Simulation summary

## Ca2Pt4ZnGa3 (P-4m2)
r2SCAN meta-GGA results
mean Bader charge (Ca): 1.46 e
mean Bader charge (Pt): -1.19 e
mean Bader charge (Zn): 0.40 e
mean Bader charge (Ga): 0.47 e

## Cs2Sn3Sb2S10 (P21/c)
r2SCAN+rVV10 shifted to the HSE06 gap results
computed onset above band gap: 0.12 eV
onset of direct absorption at 10 per μm: 3.08 eV
direct absorption at 589 nm: 0.00 per μm
efficiency of an ideal solar cell 0.5 μm thick by direct absorption: 7.5 %